Calculated properties

Crystal; Case; Method; Remark; Result
hydroxylated monoclinic ZrO2(001), with 7.5 bridging OH per nm²; "surface Zr atom (bonded to 6 O, and to O of the adsorbate; 1.0 Å below the adsorbate-free surface's top heavy atom) beside the adsorbed product of the step O-H* + AlMe2(OiPr) → O-AlMe(OiPr)* + CH4, coverage 0.93 per nm²"; r2SCAN ΔSCF on r2SCAN+rVV10 geometries; "its lab check passed, but had no case like this; the product may have lower forms; less sure for a transition metal in a compound"; "core-level Zr 3d5/2 binding-energy shift (relative to the substrate's own line) -0.08 eV; initial-state part of the Zr 3d5/2 shift (relative to the substrate's own line) -0.24 eV; final-state (screening) part of the Zr 3d5/2 shift (relative to the substrate's own line) 0.16 eV"
the gas-phase dissociative electron attachment e⁻ + P(SMe)3 → P(SMe)2⁻ + SMe; -; ωB97M-V//ωB97X-D3(BJ); not checked against measurements; thermochemical threshold energy at 0 K 0.92 eV
the reaction CH3CHCH* → CH3CCH* + H* on Al-terminated Ni2Al3(10-11); -; rev-vdW-DF2; not checked against measurements; reaction energy (each species adsorbed separately) -0.33 eV
reaction Ir(acac)3* → Ir(acac)2* + acac* on Ir(211) predosed with 1.1 acac per nm²; 1.82 nm² cell, acac: acetylacetonate; optB88-vdW//rev-vdW-DF2; "the same calculation in rev-vdW-DF2 missed its lab check on clean surfaces' barriers; DFT didn't follow the whole path"; activation barrier from the adsorbed reactant 1.16 eV
F-covered Rh(111) at a coverage of 24.1 F atoms/nm², starting from the clean surface; reaction HF(g) → F(surface) + 1/2 H2(g), 0.75 nm² slab cell; RPBE//r2SCAN+rVV10; "r2SCAN+rVV10 missed its lab check; a rebuilt layer, which a real surface needn't reach; r2SCAN+rVV10's magnetism here may be an artefact"; mean reaction energy (from zero up to this coverage) 0.84 eV
peracetic acid oxidation of the Si–C bond of the low-k organosilicate model cluster Si(OSiH3)2(OH)–CH3 in water; reactants plus 3 explicit H2O, etchant conc. 1 M, multistep oxidative route; ωB97M-V/SMD//B3LYP-D4; "this method missed its lab check; probably too high, as this functional overestimates saddles with a long O-O bond"; electronic energy of the second transition state relative to the separated reactants (C-O forms, Si-C breaks, O-O breaks and 3 H transfers) 97.9 kJ/mol
α-cristobalite SiO2(101) surface with 4.9 single silanol groups per nm²; "band of the antisymmetric C-H stretch of CH3 bonded to N (the higher in wavenumber of 2 such; 2 modes per cell) at the reacting site before the step O-Hf(C5H5)(NMe2)(OH)* + H2O → O-Hf(C5H5)(OH)2* + HNMe2 (earlier: HfCp(NMe2)3 binds at O-H and loses NMe2 as HNMe2, then H2O replaces the grafted group's NMe2 with OH, releasing HNMe2), 1.6 nm² per periodic cell"; DFT-PBEsol; "not checked against measurements; rough, from few k-points"; infrared intensity (per cell, summed over both in-plane directions) 35 km/mol
non-crystalline ZnSnO3; reaction Zn-O + H2O → Zn-OH + H-O of one molecule with one Zn-O bond, one representative bond, r = 2.06 Å, attacked atom Zn (neighbors O ×4), leaving atom O (neighbors Zn ×3, Sn ×1, angles to the bond 86°/109°/118°); transition-state theory on r2SCAN+rVV10; "not checked against measurements; a learned potential made the glass; other bonds change too; may be several orders of magnitude too high; the search is unsure in glasses with a metal; includes the molecule's move from another atom, where it may react more easily; no tunnelling or back reaction"; log10 of the rate constant in s⁻¹ (once the molecule is beside the bond, 25 °C) 8.1